First-principles data

detailed balance with unit sticking on rev-vdW-DF2 predicts that AlH2I* on Al/Co-terminated CoAl(110) (remark: this method missed its lab check on binding energies; some starts fell apart, so it may be short-lived) has a log10 of the desorption rate constant in s⁻¹ at 200 °C of -21.6, a log10 of the desorption rate constant in s⁻¹ at 300 °C of -15.0 and a log10 of the desorption rate constant in s⁻¹ at 400 °C of -10.4.